Relaxed structures from a DFT study of Nb on Si's site at the Si core of the Frank partial of vacancy type in SiC (P63mc)

They can include metastable forms and reference structures, such as a clean host or a free molecule. Learned potentials proposed many of the starting structures, and made any amorphous part.

The defect in the perfect supercell (C384NbSi383, charge -1, net moment 2 μB), relaxed in r2SCAN:
768
Lattice="15.992 -20.1532 0 15.992 20.1532 0 0 0 12.3107" pbc="T T T"
Si 17.769 -17.626 0.001
C 17.77 -15.728 -0.001
C 10.661 -13.227 0
C 15.992 -13.221 -0.001
Si 14.215 -12.594 0
Si 19.546 -12.594 0
C 8.885 -10.703 0
C 14.215 -10.699 0
C 19.546 -10.699 0
Si 10.662 -10.078 0
Si 15.992 -10.077 0
Si 21.323 -10.077 0
C 10.663 -8.19 0
C 15.992 -8.188 0
C 21.322 -8.189 0
Si 7.111 -7.561 -0.001
Si 12.439 -7.558 0
Si 17.769 -7.558 0
Si 23.099 -7.558 0
C 12.442 -5.664 0
C 17.769 -5.663 0
C 23.097 -5.664 0
Si 5.341 -5.043 0
Si 10.665 -5.04 -0.001
Si 15.993 -5.04 0
Si 21.322 -5.04 0
Si 26.653 -5.039 -0.001
C 10.669 -3.152 -0.001
C 15.993 -3.151 0
C 21.32 -3.151 0
C 26.646 -3.151 -0.001
Si 3.593 -2.532 -0.001
Si 14.217 -2.52 0
Si 19.545 -2.52 0
Si 24.874 -2.521 0
C 3.559 -0.626 0.003
C 8.889 -0.626 0
C 14.217 -0.626 0
C 19.545 -0.626 0
C 24.873 -0.625 0
Si 5.331 -0.003 0.001
Si 10.663 -0.003 0
Si 15.992 -0.002 0
Si 21.322 -0.002 0
Si 26.654 -0.003 0
C 5.336 1.891 0
C 10.664 1.886 0
C 15.993 1.886 0
C 21.322 1.886 0
C 26.652 1.888 0
Si 7.109 2.518 -0.001
Si 12.439 2.517 0
Si 17.769 2.517 0
Si 23.1 2.517 0
Si 28.432 2.517 0
C 7.111 4.414 -0.001
C 12.439 4.411 0
C 17.769 4.411 0
C 23.099 4.412 0
C 28.43 4.416 -0.001
Si 5.334 5.042 -0.001
Si 10.662 5.035 0
Si 15.992 5.035 0
Si 21.323 5.036 0
Si 26.654 5.036 0
C 10.661 6.923 0
C 15.992 6.922 0
C 21.323 6.923 0
Si 8.884 7.556 0
Si 14.215 7.554 0
Si 19.546 7.555 0
Si 24.877 7.556 0
C 14.215 9.447 0
C 19.547 9.448 0
C 8.884 9.45 0
Si 10.661 10.074 0
Si 15.992 10.074 0
C 10.66 11.962 0
Si 12.438 12.594 0
Si 17.77 12.595 -0.001
C 12.436 14.487 -0.001
C 17.769 14.485 0.001
Si 15.104 -17.626 1.539
C 15.102 -15.728 1.539
Si 13.327 -15.113 1.539
Si 18.66 -15.112 1.539
C 13.325 -13.223 1.539
C 18.659 -13.222 1.539
Si 11.55 -12.596 1.539
Si 16.881 -12.594 1.539
C 11.55 -10.701 1.539
C 16.881 -10.698 1.539
C 22.211 -10.7 1.539
Si 7.997 -10.08 1.539
Si 13.327 -10.077 1.539
Si 18.658 -10.077 1.539
C 7.999 -8.192 1.539
C 13.328 -8.188 1.539
C 18.657 -8.188 1.539
C 23.987 -8.19 1.539
Si 9.775 -7.559 1.539
Si 15.104 -7.558 1.539
Si 20.434 -7.558 1.539
Si 25.765 -7.558 1.539
C 9.78 -5.665 1.539
C 15.105 -5.663 1.539
C 20.433 -5.663 1.539
C 25.763 -5.664 1.539
Si 8.002 -5.042 1.539
Si 13.329 -5.04 1.539
Si 18.658 -5.04 1.539
Si 23.988 -5.04 1.539
C 2.849 -3.22 1.539
C 8.01 -3.153 1.539
C 13.33 -3.151 1.539
C 18.657 -3.151 1.539
C 23.983 -3.151 1.539
C 29.314 -3.15 1.539
Si 6.232 -2.523 1.539
Si 11.553 -2.521 1.539
Si 16.881 -2.52 1.539
Si 22.209 -2.52 1.539
Si 27.542 -2.521 1.539
C 6.225 -0.626 1.539
C 11.552 -0.626 1.539
C 16.881 -0.626 1.539
C 22.209 -0.626 1.539
C 27.539 -0.625 1.539
C 0.888 -0.376 1.539
Si 2.669 0.038 1.539
Si 7.997 -0.003 1.539
Si 13.328 -0.002 1.539
Si 18.657 -0.002 1.539
Si 23.988 -0.002 1.539
Si 29.325 -0.007 1.539
C 2.69 1.929 1.539
C 7.999 1.887 1.539
C 13.328 1.886 1.539
C 18.657 1.886 1.539
C 23.987 1.887 1.539
C 29.319 1.888 1.539
Si 4.453 2.536 1.539
Si 9.774 2.517 1.539
Si 15.104 2.517 1.539
Si 20.434 2.517 1.539
Si 25.766 2.517 1.539
C 4.452 4.429 1.539
C 9.774 4.412 1.539
C 15.104 4.411 1.539
C 20.434 4.412 1.539
C 25.765 4.413 1.539
Si 7.997 5.036 1.539
Si 13.327 5.035 1.539
Si 18.658 5.036 1.539
Si 23.989 5.036 1.539
C 7.996 6.926 1.539
C 13.326 6.923 1.539
C 18.658 6.923 1.539
C 23.988 6.924 1.539
Si 6.219 7.558 1.539
Si 11.55 7.555 1.539
Si 16.881 7.555 1.539
Si 22.212 7.555 1.539
C 11.549 9.449 1.539
C 16.881 9.447 1.539
C 22.212 9.448 1.539
Si 7.996 10.075 1.539
Si 13.326 10.074 1.539
Si 18.658 10.074 1.539
C 13.325 11.959 1.539
C 18.661 11.959 1.539
Si 15.102 12.594 1.539
Si 20.446 12.582 1.539
C 15.101 14.484 1.539
C 20.464 14.458 1.539
Si 13.33 15.116 1.539
Si 18.689 15.096 1.539
Nb 16.882 17.693 1.539
Si 15.99 -20.113 3.08
C 15.979 -18.223 3.098
Si 17.769 -17.626 3.077
C 17.77 -15.728 3.079
Si 15.991 -15.112 3.079
C 10.661 -13.227 3.078
C 15.992 -13.221 3.078
C 21.324 -13.223 3.079
Si 14.215 -12.594 3.078
Si 19.546 -12.594 3.078
C 8.885 -10.703 3.078
C 14.215 -10.699 3.078
C 19.546 -10.699 3.078
Si 10.662 -10.078 3.078
Si 15.992 -10.077 3.078
Si 21.323 -10.077 3.078
C 10.663 -8.19 3.078
C 15.992 -8.188 3.078
C 21.322 -8.189 3.078
Si 7.111 -7.561 3.079
Si 12.439 -7.558 3.078
Si 17.769 -7.558 3.078
Si 23.099 -7.558 3.077
C 7.119 -5.668 3.08
C 12.442 -5.664 3.078
C 17.769 -5.663 3.078
C 23.097 -5.664 3.077
Si 5.341 -5.043 3.078
Si 10.665 -5.04 3.078
Si 15.993 -5.039 3.078
Si 21.322 -5.04 3.077
Si 26.653 -5.039 3.078
C 5.373 -3.155 3.094
C 10.669 -3.152 3.079
C 15.993 -3.151 3.078
C 21.32 -3.151 3.077
C 26.646 -3.151 3.078
Si 3.593 -2.532 3.078
Si 8.891 -2.522 3.079
Si 14.217 -2.52 3.078
Si 19.545 -2.52 3.077
Si 24.874 -2.521 3.077
C 3.559 -0.626 3.075
C 8.889 -0.626 3.078
C 14.217 -0.626 3.078
C 19.545 -0.626 3.077
C 24.873 -0.625 3.078
C 30.206 -0.626 3.082
Si 5.331 -0.003 3.077
Si 10.663 -0.003 3.078
Si 15.992 -0.002 3.078
Si 21.322 -0.002 3.077
Si 26.654 -0.003 3.077
C 5.336 1.891 3.078
C 10.664 1.886 3.078
C 15.993 1.886 3.078
C 21.322 1.886 3.077
C 26.652 1.888 3.078
Si 7.109 2.518 3.079
Si 12.439 2.517 3.078
Si 17.769 2.517 3.078
Si 23.1 2.517 3.077
Si 28.432 2.517 3.078
C 7.111 4.414 3.078
C 12.439 4.411 3.078
C 17.769 4.411 3.078
C 23.099 4.412 3.078
C 28.43 4.416 3.078
Si 5.333 5.042 3.079
Si 10.662 5.035 3.078
Si 15.992 5.035 3.078
Si 21.323 5.036 3.078
Si 26.654 5.036 3.078
C 10.661 6.923 3.077
C 15.992 6.922 3.078
C 21.323 6.923 3.078
Si 8.884 7.556 3.078
Si 14.215 7.554 3.078
Si 19.546 7.555 3.078
Si 24.877 7.556 3.078
C 14.215 9.447 3.078
C 19.547 9.448 3.078
C 8.884 9.45 3.078
Si 10.661 10.074 3.078
Si 15.992 10.074 3.078
Si 21.325 10.071 3.08
C 10.66 11.962 3.078
C 15.991 11.958 3.079
C 21.328 11.954 3.082
Si 12.438 12.594 3.078
Si 17.77 12.595 3.078
C 12.435 14.487 3.078
C 17.769 14.485 3.077
Si 15.976 15.095 3.102
Si 14.193 17.622 3.107
C 15.9 16.934 3.228
Si 15.098 -17.616 4.625
C 15.098 -15.723 4.624
Si 13.324 -15.111 4.618
Si 18.657 -15.114 4.616
C 13.325 -13.222 4.617
C 18.658 -13.223 4.617
Si 11.549 -12.595 4.617
Si 16.881 -12.594 4.617
C 11.55 -10.7 4.617
C 16.881 -10.698 4.617
C 22.211 -10.7 4.617
Si 7.997 -10.079 4.617
Si 13.327 -10.077 4.617
Si 18.658 -10.077 4.617
C 7.999 -8.191 4.618
C 13.328 -8.188 4.617
C 18.657 -8.188 4.617
C 23.987 -8.19 4.616
Si 9.775 -7.559 4.617
Si 15.104 -7.558 4.617
Si 20.434 -7.558 4.616
Si 25.764 -7.559 4.616
C 9.78 -5.665 4.618
C 15.106 -5.663 4.617
C 20.433 -5.663 4.616
C 25.761 -5.665 4.616
Si 8.002 -5.04 4.618
Si 13.329 -5.04 4.617
Si 18.657 -5.04 4.616
Si 23.986 -5.04 4.616
C 8.014 -3.152 4.623
C 13.331 -3.151 4.617
C 18.657 -3.151 4.616
C 23.982 -3.151 4.616
C 29.281 -3.156 4.638
C 2.667 -3.15 4.615
Si 6.238 -2.521 4.623
Si 11.554 -2.521 4.617
Si 16.881 -2.52 4.616
Si 22.208 -2.52 4.616
Si 27.525 -2.522 4.626
C 0.884 -0.625 4.616
C 6.226 -0.625 4.618
C 11.553 -0.626 4.617
C 16.881 -0.626 4.616
C 22.208 -0.626 4.616
C 27.536 -0.625 4.619
Si 2.662 -0.007 4.61
Si 7.998 -0.002 4.617
Si 13.328 -0.002 4.617
Si 18.657 -0.002 4.616
Si 23.987 -0.002 4.616
Si 29.319 -0.003 4.616
C 2.665 1.888 4.615
C 8 1.887 4.617
C 13.328 1.886 4.617
C 18.657 1.886 4.616
C 23.986 1.887 4.616
C 29.315 1.891 4.62
Si 4.441 2.517 4.615
Si 9.774 2.517 4.617
Si 15.104 2.517 4.616
Si 20.434 2.517 4.616
Si 25.765 2.517 4.616
C 4.443 4.415 4.616
C 9.774 4.412 4.617
C 15.104 4.411 4.616
C 20.434 4.412 4.616
C 25.764 4.413 4.616
Si 7.997 5.036 4.617
Si 13.327 5.035 4.616
Si 18.658 5.035 4.616
Si 23.989 5.036 4.616
C 7.997 6.925 4.617
C 13.326 6.922 4.616
C 18.658 6.923 4.617
C 23.988 6.924 4.617
Si 6.22 7.558 4.617
Si 11.549 7.554 4.617
Si 16.881 7.555 4.616
Si 22.212 7.555 4.617
C 11.547 9.446 4.617
C 16.881 9.447 4.616
C 22.213 9.447 4.618
Si 7.996 10.075 4.617
Si 13.324 10.07 4.617
Si 18.658 10.074 4.617
C 13.32 11.953 4.617
C 18.659 11.96 4.617
Si 15.098 12.581 4.625
Si 20.435 12.595 4.616
C 15.088 14.457 4.636
C 20.437 14.488 4.615
Si 13.32 15.109 4.623
Si 18.655 15.117 4.612
Si 16.863 17.622 4.642
C 15.989 -18.261 6.157
Si 17.767 -17.636 6.154
C 17.768 -15.737 6.155
Si 15.991 -15.111 6.157
C 10.661 -13.227 6.155
C 15.993 -13.221 6.157
C 21.323 -13.227 6.155
Si 14.215 -12.594 6.155
Si 19.546 -12.595 6.156
C 8.886 -10.703 6.156
C 14.216 -10.699 6.155
C 19.546 -10.7 6.156
Si 10.662 -10.078 6.156
Si 15.993 -10.076 6.155
Si 21.323 -10.078 6.155
C 10.664 -8.189 6.156
C 15.993 -8.188 6.155
C 21.322 -8.189 6.155
Si 7.108 -7.558 6.155
Si 12.44 -7.558 6.156
Si 17.769 -7.557 6.155
Si 23.099 -7.559 6.155
C 7.111 -5.664 6.156
C 12.442 -5.663 6.156
C 17.77 -5.663 6.155
C 23.096 -5.664 6.154
Si 5.331 -5.039 6.154
Si 10.665 -5.04 6.156
Si 15.994 -5.04 6.155
Si 21.321 -5.04 6.155
Si 26.647 -5.041 6.157
C 5.337 -3.151 6.156
C 10.67 -3.151 6.158
C 15.994 -3.151 6.155
C 21.318 -3.151 6.154
C 26.634 -3.153 6.161
Si 3.554 -2.521 6.153
Si 8.893 -2.521 6.158
Si 14.218 -2.52 6.155
Si 19.544 -2.52 6.155
Si 24.867 -2.521 6.158
C 3.555 -0.625 6.155
C 8.89 -0.625 6.156
C 14.217 -0.626 6.155
C 19.544 -0.626 6.155
C 24.871 -0.625 6.156
C 30.204 -0.626 6.157
Si -0.001 -0.002 6.153
Si 5.33 -0.003 6.155
Si 10.664 -0.002 6.156
Si 15.993 -0.002 6.155
Si 21.321 -0.002 6.155
Si 26.651 -0.002 6.156
C 5.332 1.888 6.155
C 10.664 1.887 6.156
C 15.993 1.886 6.155
C 21.322 1.886 6.155
C 26.649 1.888 6.156
Si 7.107 2.517 6.155
Si 12.439 2.517 6.155
Si 17.769 2.517 6.155
Si 23.099 2.517 6.155
Si 28.428 2.518 6.156
C 7.108 4.413 6.155
C 12.439 4.411 6.155
C 17.769 4.411 6.155
C 23.099 4.412 6.155
C 28.427 4.416 6.156
Si 5.33 5.036 6.155
Si 10.662 5.035 6.156
Si 15.992 5.035 6.155
Si 21.323 5.036 6.155
Si 26.653 5.037 6.156
C 10.661 6.923 6.156
C 15.992 6.922 6.155
C 21.323 6.923 6.156
Si 8.884 7.555 6.155
Si 14.215 7.554 6.155
Si 19.546 7.555 6.155
Si 24.877 7.556 6.156
C 8.883 9.45 6.156
C 14.215 9.446 6.155
C 19.547 9.449 6.155
Si 10.66 10.073 6.155
Si 15.994 10.069 6.157
Si 21.323 10.075 6.155
C 10.657 11.96 6.156
C 15.993 11.952 6.159
C 21.324 11.963 6.156
Si 12.435 12.591 6.156
Si 17.768 12.594 6.155
C 12.427 14.483 6.159
C 17.767 14.488 6.155
Si 15.985 15.11 6.159
C 15.985 16.998 6.182
Si 14.207 17.629 6.16
Si 15.103 -17.634 7.694
C 15.102 -15.736 7.694
Si 13.326 -15.116 7.694
Si 18.656 -15.117 7.694
C 13.327 -13.225 7.694
C 18.658 -13.225 7.694
Si 11.55 -12.596 7.694
Si 16.882 -12.593 7.694
C 11.551 -10.701 7.694
C 16.882 -10.698 7.694
C 22.21 -10.702 7.694
Si 7.996 -10.078 7.694
Si 13.327 -10.077 7.694
Si 18.658 -10.076 7.694
C 7.998 -8.19 7.694
C 13.328 -8.188 7.694
C 18.657 -8.188 7.694
C 23.985 -8.191 7.694
Si 9.774 -7.558 7.694
Si 15.105 -7.558 7.694
Si 20.434 -7.558 7.694
Si 25.762 -7.56 7.694
C 9.777 -5.663 7.694
C 15.106 -5.663 7.694
C 20.433 -5.663 7.694
C 25.756 -5.667 7.694
Si 7.998 -5.039 7.694
Si 13.33 -5.04 7.694
Si 18.658 -5.039 7.694
Si 23.983 -5.04 7.694
C 2.667 -3.15 7.694
C 8.002 -3.151 7.694
C 13.333 -3.151 7.694
C 18.657 -3.151 7.694
C 23.975 -3.152 7.694
C 29.306 -3.156 7.694
Si 6.221 -2.52 7.694
Si 11.557 -2.52 7.694
Si 16.881 -2.52 7.694
Si 22.205 -2.52 7.694
Si 27.532 -2.523 7.694
C 0.887 -0.624 7.694
C 6.222 -0.625 7.694
C 11.554 -0.625 7.694
C 16.881 -0.626 7.694
C 22.207 -0.625 7.694
C 27.537 -0.626 7.694
Si 2.665 -0.004 7.694
Si 7.997 -0.003 7.694
Si 13.329 -0.002 7.694
Si 18.657 -0.002 7.694
Si 23.985 -0.002 7.694
Si 29.317 -0.003 7.694
C 2.665 1.888 7.694
C 7.998 1.887 7.694
C 13.329 1.886 7.694
C 18.657 1.886 7.694
C 23.985 1.887 7.694
C 29.316 1.889 7.694
Si 4.441 2.517 7.694
Si 9.773 2.517 7.694
Si 15.104 2.517 7.694
Si 20.434 2.517 7.694
Si 25.763 2.518 7.694
C 4.442 4.414 7.694
C 9.774 4.412 7.694
C 15.104 4.411 7.694
C 20.434 4.411 7.694
C 25.763 4.414 7.694
Si 7.995 5.035 7.694
Si 13.327 5.035 7.694
Si 18.658 5.035 7.694
Si 23.988 5.036 7.694
C 7.996 6.925 7.694
C 13.327 6.922 7.694
C 18.658 6.922 7.694
C 23.988 6.925 7.694
Si 6.219 7.556 7.694
Si 11.55 7.554 7.694
Si 16.881 7.553 7.694
Si 22.211 7.556 7.694
C 11.549 9.448 7.694
C 16.883 9.443 7.694
C 22.212 9.45 7.694
Si 7.995 10.074 7.694
Si 13.326 10.072 7.694
Si 18.658 10.074 7.694
C 13.324 11.957 7.694
C 18.658 11.961 7.694
Si 15.102 12.59 7.694
Si 20.434 12.596 7.694
C 15.097 14.481 7.694
C 20.435 14.489 7.694
Si 13.321 15.109 7.694
Si 18.654 15.115 7.694
Si 16.875 17.631 7.694
C 15.989 -18.261 9.232
Si 17.767 -17.636 9.235
C 17.768 -15.737 9.233
Si 15.991 -15.111 9.231
C 10.661 -13.227 9.233
C 15.993 -13.221 9.232
C 21.323 -13.227 9.233
Si 14.215 -12.594 9.233
Si 19.546 -12.595 9.233
C 8.886 -10.703 9.232
C 14.216 -10.699 9.233
C 19.546 -10.7 9.233
Si 10.662 -10.078 9.233
Si 15.993 -10.076 9.233
Si 21.323 -10.078 9.233
C 10.664 -8.189 9.232
C 15.993 -8.188 9.233
C 21.322 -8.189 9.233
Si 7.108 -7.558 9.233
Si 12.44 -7.558 9.233
Si 17.769 -7.557 9.233
Si 23.098 -7.559 9.233
C 7.111 -5.664 9.233
C 12.442 -5.663 9.232
C 17.77 -5.663 9.233
C 23.096 -5.664 9.234
Si 5.331 -5.039 9.234
Si 10.665 -5.04 9.232
Si 15.994 -5.04 9.233
Si 21.321 -5.04 9.233
Si 26.647 -5.041 9.231
C 5.337 -3.151 9.232
C 10.67 -3.151 9.231
C 15.994 -3.151 9.233
C 21.318 -3.151 9.234
C 26.634 -3.153 9.227
Si 3.554 -2.521 9.235
Si 8.893 -2.521 9.23
Si 14.218 -2.52 9.233
Si 19.544 -2.52 9.233
Si 24.867 -2.521 9.23
C 3.555 -0.625 9.234
C 8.89 -0.625 9.232
C 14.217 -0.626 9.233
C 19.544 -0.626 9.233
C 24.871 -0.625 9.232
C 30.204 -0.626 9.232
Si -0.001 -0.002 9.235
Si 5.33 -0.003 9.234
Si 10.664 -0.002 9.232
Si 15.993 -0.002 9.233
Si 21.321 -0.002 9.233
Si 26.651 -0.002 9.232
C 5.332 1.888 9.233
C 10.664 1.887 9.233
C 15.993 1.886 9.233
C 21.322 1.886 9.233
C 26.649 1.888 9.232
Si 7.107 2.517 9.233
Si 12.439 2.517 9.233
Si 17.769 2.517 9.233
Si 23.099 2.517 9.233
Si 28.428 2.518 9.232
C 7.108 4.413 9.233
C 12.439 4.411 9.233
C 17.769 4.411 9.233
C 23.099 4.412 9.233
C 28.427 4.415 9.232
Si 5.33 5.036 9.233
Si 10.662 5.035 9.233
Si 15.992 5.035 9.233
Si 21.323 5.036 9.233
Si 26.653 5.037 9.233
C 10.661 6.923 9.233
C 15.992 6.922 9.233
C 21.323 6.923 9.233
Si 8.884 7.555 9.233
Si 14.215 7.554 9.233
Si 19.546 7.555 9.233
Si 24.877 7.556 9.233
C 8.883 9.45 9.233
C 14.215 9.446 9.233
C 19.547 9.449 9.233
Si 10.66 10.073 9.233
Si 15.994 10.069 9.232
Si 21.323 10.075 9.233
C 10.657 11.96 9.232
C 15.993 11.952 9.229
C 21.324 11.962 9.233
Si 12.435 12.591 9.232
Si 17.768 12.594 9.233
C 12.427 14.483 9.229
C 17.767 14.488 9.233
Si 15.985 15.11 9.23
C 15.985 16.998 9.207
Si 14.207 17.629 9.228
Si 16.863 17.622 10.747
Si 15.098 -17.616 10.764
C 15.098 -15.723 10.765
Si 13.324 -15.111 10.77
Si 18.657 -15.114 10.772
C 13.325 -13.222 10.771
C 18.658 -13.223 10.771
Si 11.549 -12.595 10.772
Si 16.881 -12.594 10.772
C 11.55 -10.7 10.772
C 16.881 -10.698 10.772
C 22.211 -10.7 10.771
Si 7.997 -10.079 10.771
Si 13.327 -10.077 10.772
Si 18.658 -10.077 10.772
C 7.999 -8.191 10.77
C 13.328 -8.188 10.772
C 18.657 -8.188 10.772
C 23.986 -8.19 10.772
Si 9.775 -7.559 10.771
Si 15.104 -7.558 10.772
Si 20.434 -7.558 10.772
Si 25.764 -7.559 10.772
C 9.78 -5.665 10.77
C 15.106 -5.663 10.772
C 20.433 -5.663 10.772
C 25.761 -5.665 10.772
Si 8.002 -5.04 10.77
Si 13.329 -5.04 10.771
Si 18.657 -5.04 10.772
Si 23.986 -5.04 10.772
C 8.014 -3.152 10.765
C 13.331 -3.151 10.771
C 18.656 -3.151 10.772
C 23.982 -3.151 10.772
C 29.281 -3.155 10.75
C 2.667 -3.15 10.773
Si 6.238 -2.521 10.765
Si 11.554 -2.521 10.771
Si 16.881 -2.52 10.772
Si 22.208 -2.52 10.772
Si 27.525 -2.522 10.762
C 0.884 -0.625 10.772
C 6.225 -0.625 10.77
C 11.553 -0.626 10.772
C 16.881 -0.626 10.772
C 22.208 -0.626 10.772
C 27.536 -0.625 10.77
Si 2.662 -0.007 10.778
Si 7.998 -0.002 10.771
Si 13.328 -0.002 10.772
Si 18.657 -0.002 10.772
Si 23.987 -0.002 10.772
Si 29.318 -0.003 10.772
C 2.665 1.888 10.773
C 8 1.887 10.771
C 13.328 1.886 10.772
C 18.657 1.886 10.772
C 23.986 1.887 10.772
C 29.315 1.891 10.768
Si 4.441 2.517 10.774
Si 9.774 2.517 10.771
Si 15.104 2.517 10.772
Si 20.434 2.517 10.772
Si 25.765 2.517 10.772
C 4.443 4.415 10.773
C 9.774 4.412 10.771
C 15.104 4.411 10.772
C 20.434 4.412 10.772
C 25.764 4.413 10.772
Si 7.997 5.036 10.771
Si 13.327 5.035 10.772
Si 18.658 5.035 10.772
Si 23.989 5.036 10.772
C 7.997 6.925 10.771
C 13.326 6.922 10.772
C 18.658 6.923 10.772
C 23.988 6.924 10.772
Si 6.22 7.558 10.771
Si 11.549 7.554 10.772
Si 16.881 7.555 10.772
Si 22.212 7.555 10.771
C 11.547 9.446 10.772
C 16.881 9.447 10.772
C 22.213 9.447 10.77
Si 7.996 10.075 10.771
Si 13.324 10.07 10.772
Si 18.658 10.074 10.772
C 13.32 11.953 10.771
C 18.659 11.96 10.771
Si 15.098 12.581 10.764
Si 20.435 12.595 10.773
C 15.088 14.457 10.752
C 20.437 14.488 10.773
Si 13.32 15.109 10.765
Si 18.655 15.117 10.776
C 15.901 16.934 12.161
Si 15.989 -20.113 12.308
C 15.979 -18.223 12.29
Si 15.991 -15.112 12.309
C 21.324 -13.223 12.309
C 7.119 -5.668 12.308
C 5.373 -3.155 12.294
Si 8.891 -2.522 12.309
C 30.206 -0.626 12.306
Si 21.325 10.071 12.309
C 15.991 11.958 12.309
C 21.328 11.954 12.307
Si 15.976 15.095 12.286
Si 14.193 17.622 12.281
